{"formula": "amorphous Ga-Zn-O with Ga:Zn = 1:1", "case": "O atom (bonded to 2 Ga and 1 Zn; 3.52 Å from the defect) at interstitial H (charge +1; as a hydroxyl; nearest metals Zn at 2.4 Å, Zn at 2.4 Å, Zn at 2.6 Å, Ga at 2.7 Å and Zn at 2.7 Å)", "xc": "HSE06 on r2SCAN geometries", "remark": "such values missed their lab check; a learned potential made the glass; includes a lasting rearrangement of the glass", "¹⁷O NMR quadrupolar coupling parameter C_Q [MHz]": 6.09}
{"formula": "amorphous In-Zn-O with In:Zn = 1:1", "case": "O atom (bonded to 3 In and 1 Zn at 1.93 to 2.32 Å), sample 7, generated by quenching, no defect introduced", "xc": "r2SCAN with semicore states", "remark": "such values missed their lab check; a learned potential made the glass", "¹⁷O NMR quadrupolar coupling parameter C_Q [MHz]": -1.51}
{"formula": "amorphous In-Ga-O with In:Ga = 1:2", "case": "O atom (bonded to 1 In and 2 Ga; 2.58 Å from the defect) at an O vacancy with one H 2.3 Å away (charge -1; as H on metal; the missing O was bonded to 1 In and 3 Ga; the metals nearest to the vacant site are Ga at 1.6 Å, Ga at 1.7 Å, Ga at 2.3 Å, In at 2.7 Å and Ga at 3.3 Å)", "xc": "LAK on r2SCAN geometries", "remark": "such values missed their lab check; a learned potential made the glass; metals trap two of the electrons, and in HSE06 such forms are almost never as stable as charge +1", "¹⁷O NMR quadrupolar coupling parameter C_Q [MHz]": 4.46}
{"formula": "amorphous Ga-Zn oxide (Ga:Zn = 5:1)", "case": "O atom (bonded to 2 Ga and 1 Zn; 3.94 Å from the defect) at an O vacancy (charge 0; the missing O was bonded to 3 Ga and 1 Zn; nearest metals Ga at 1.4 Å, Ga at 1.8 Å, Zn at 2.6 Å, Ga at 2.8 Å and Ga at 3.5 Å)", "xc": "LAK on r2SCAN geometries", "remark": "such values missed their lab check; a learned potential made the glass; includes a lasting rearrangement of the glass", "¹⁷O NMR quadrupolar coupling parameter C_Q [MHz]": -4.85}
{"formula": "amorphous In-Ga-O with In:Ga = 2:1", "case": "O atom (bonded to 2 In and 1 Ga at 1.83 to 2.13 Å), sample 6, generated by quenching, no defect introduced", "xc": "r2SCAN with semicore states", "remark": "such values missed their lab check; a learned potential made the glass", "¹⁷O NMR quadrupolar coupling parameter C_Q [MHz]": 4.83}
{"formula": "amorphous In-Ga-Zn-O (In:Ga:Zn = 2:3:1)", "case": "O atom (bonded to 2 In and 1 Ga; 3.29 Å from the defect) at an O vacancy holding two H (charge +2; as one H on metal and a hydroxyl; the missing O was bonded to 2 In and 1 Ga; nearest metals Ga at 1.8 Å, In at 2.1 Å, In at 2.5 Å, Ga at 2.9 Å and Zn at 3.1 Å)", "xc": "r²SCAN", "remark": "such values missed their lab check; a learned potential made the glass", "¹⁷O NMR quadrupolar coupling parameter C_Q [MHz]": 5.22, "quadrupole asymmetry parameter η": 0.31}
{"formula": "amorphous In-Ga-Zn oxide (In:Ga:Zn = 1:4:1)", "case": "O atom (bonded to 1 In and 2 Ga; 2.75 Å from the defect) at an O vacancy (charge +2; the missing O was bonded to 1 In, 2 Ga and 1 Zn; nearest metals In at 2.4 Å, Ga at 2.5 Å, Zn at 2.7 Å, Ga at 2.8 Å and Zn at 3.2 Å)", "xc": "LAK on r2SCAN geometries", "remark": "such values missed their lab check; a learned potential made the glass; includes a lasting rearrangement of the glass; the sign means little, as η is near 1", "¹⁷O NMR quadrupolar coupling parameter C_Q [MHz]": 4.50}
{"formula": "amorphous In-Zn-O with In:Zn = 5:1", "case": "O atom (bonded to 3 In; 3.25 Å from the defect) at interstitial H (charge +1; as a hydroxyl; nearest metals In at 2.6 Å, In at 2.8 Å, In at 2.9 Å, In at 2.9 Å and In at 3.1 Å)", "xc": "HSE06 on r2SCAN geometries", "remark": "such values missed their lab check; a learned potential made the glass", "¹⁷O NMR quadrupolar coupling parameter C_Q [MHz]": 4.01}
{"formula": "amorphous In-Ga-Zn-O (In:Ga:Zn = 2:1:1)", "case": "O atom (bonded to 3 In and 1 Ga; 3.12 Å from the defect) at an O vacancy holding one H (charge -1; as H on metal; the missing O was bonded to 3 In and 1 Zn; nearest metals In at 1.8 Å, In at 2.1 Å, Zn at 2.2 Å, In at 2.3 Å and Ga at 3.2 Å)", "xc": "LAK on r2SCAN geometries", "remark": "such values missed their lab check; a learned potential made the glass; it may ionize in a larger cell; metals trap two of the electrons, and in HSE06 such forms are almost never as stable as charge +1", "¹⁷O NMR quadrupolar coupling parameter C_Q [MHz]": 1.98}
{"formula": "amorphous In-Ga-Zn-O (In:Ga:Zn = 2:1:2)", "case": "O atom (bonded to 2 In and 1 Ga; 3.25 Å from the defect) at interstitial H (charge -1; as a hydroxyl; nearest metals In at 2.6 Å, In at 2.7 Å, Ga at 2.7 Å, In at 2.8 Å and In at 3.0 Å)", "xc": "r²SCAN", "remark": "such values missed their lab check; a learned potential made the glass; it may ionize in a larger cell; metals trap two of the electrons, and in HSE06 such forms are almost never as stable as charge +1; includes a lasting rearrangement of the glass", "¹⁷O NMR quadrupolar coupling parameter C_Q [MHz]": -4.43, "quadrupole asymmetry parameter η": 0.87}
{"formula": "amorphous In-Ga-Zn-O (In:Ga:Zn = 1:1:4)", "case": "O atom (bonded to 2 Ga and 2 Zn; 3.58 Å from the defect) at interstitial H (charge +1; as a hydroxyl; nearest metals Zn at 2.4 Å, Ga at 2.4 Å, Zn at 2.6 Å, In at 2.7 Å and Ga at 2.8 Å)", "xc": "r²SCAN", "remark": "such values missed their lab check; a learned potential made the glass; includes a lasting rearrangement of the glass", "¹⁷O NMR quadrupolar coupling parameter C_Q [MHz]": 1.85, "quadrupole asymmetry parameter η": 0.70}
{"formula": "amorphous In-Ga-Zn-O (In:Ga:Zn = 3:1:1)", "case": "O atom (bonded to 2 In and 1 Zn; 3.55 Å from the defect) at interstitial H (charge +1; as a hydroxyl; nearest metals Ga at 2.4 Å, Zn at 2.4 Å, Zn at 2.7 Å, In at 3.0 Å and In at 3.2 Å)", "xc": "r²SCAN", "remark": "such values missed their lab check; a learned potential made the glass; the sign means little, as η is near 1", "¹⁷O NMR quadrupolar coupling parameter C_Q [MHz]": 4.66, "quadrupole asymmetry parameter η": 0.92}